First-principles data

Crystal & Symmetry & Method & Result \\
\hline
Ta₂MoAs₆ & C222, No. 21 & r2SCAN & mass density 9.624 g/cm^3; average nearest-neighbor distance ⟨dNN⟩ 2.624 Å; unit-cell parameter a 4.793 Å; unit cell dimension b 8.281 Å; cell parameter along the c axis 7.888 Å; avg. NN distance at the Ta site (12 neighbors) 2.946 Å \\
CuMoF₆ & R3̄, No. 148 & PBEsol & mass density 4.294 g/cm^3; average nearest-neighbor distance ⟨dNN⟩ 1.937 Å; unit-cell parameter a 5.117 Å; cell parameter along the c axis 13.99 Å; avg. NN distance at the Cu site (6 neighbors) 2.080 Å \\
Mg3Ru2In2 & R-3m & r2SCAN & mass density 6.647 g/cm^3; average nearest-neighbor distance ⟨dNN⟩ 2.750 Å; unit-cell parameter a 4.589 Å; cell parameter along the c axis 20.74 Å; avg. NN distance at the Ru site (11 neighbors) 2.892 Å \\
BaNiIrSi₂ & I4̄m2, No. 119 & r2SCAN & mass density 7.304 g/cm^3; average nearest-neighbor distance ⟨dNN⟩ 2.551 Å; unit-cell parameter a 3.973 Å; cell parameter along the c axis 12.80 Å; avg. NN distance at the Ni site (4 neighbors) 2.330 Å \\
SrHfS₃ & Cmcm, No. 63 & r2SCAN & mass density 5.129 g/cm^3; average nearest-neighbor distance ⟨dNN⟩ 2.615 Å; unit-cell parameter a 9.703 Å; unit cell dimension b 9.788 Å; cell parameter along the c axis 9.880 Å; avg. NN distance at the S site (2 neighbors) 2.516 Å \\
AgZn2GaS4 & C2 & HSE06 & mass density 4.361 g/cm^3; average nearest-neighbor distance ⟨dNN⟩ 2.341 Å \\
ZnHg₂Te₃ & Cmc2₁, No. 36 & r2SCAN & mass density 7.122 g/cm^3; average nearest-neighbor distance ⟨dNN⟩ 2.712 Å; unit-cell parameter a 13.57 Å; unit cell dimension b 7.846 Å; cell parameter along the c axis 7.441 Å; avg. NN distance at the Zn site (4 neighbors) 2.652 Å \\
C₂H₄P₄ & Cc, No. 9 & rVV10 & mass density 1.560 g/cm^3; average nearest-neighbor distance ⟨dNN⟩ 1.472 Å; unit-cell parameter a 5.986 Å; unit cell dimension b 14.32 Å; cell parameter along the c axis 7.665 Å; cell angle beta (conventional cell) 100.0 deg \\
Sr₃Lu₂O₅Te & P4/mmm, No. 123 & HSE06 & mass density 6.508 g/cm^3; average nearest-neighbor distance ⟨dNN⟩ 2.427 Å; unit-cell parameter a 4.303 Å; cell parameter along the c axis 11.30 Å; avg. NN distance at the Lu site (5 neighbors) 2.150 Å \\
V2RhPd & P4/mmm & r2SCAN & mass density 9.468 g/cm^3; average nearest-neighbor distance ⟨dNN⟩ 2.646 Å; unit-cell parameter a 2.686 Å; cell parameter along the c axis 7.563 Å; avg. NN distance at the Pd site (12 neighbors) 2.715 Å \\
PdCoNi₆ & Pmm2, No. 25 & PBEsol & mass density 9.770 g/cm^3; average nearest-neighbor distance ⟨dNN⟩ 2.443 Å; unit-cell parameter a 4.060 Å; unit cell dimension b 5.021 Å; cell parameter along the c axis 4.315 Å; avg. NN distance at the Pd site (12 neighbors) 2.521 Å \\
Ag₃BiSe₄ & Pmn2₁, No. 31 & r2SCAN & mass density 6.229 g/cm^3; average nearest-neighbor distance ⟨dNN⟩ 2.624 Å; unit-cell parameter a 8.521 Å; unit cell dimension b 7.486 Å; cell parameter along the c axis 7.092 Å; closest interatomic contact involving bismuth 2.683 Å \\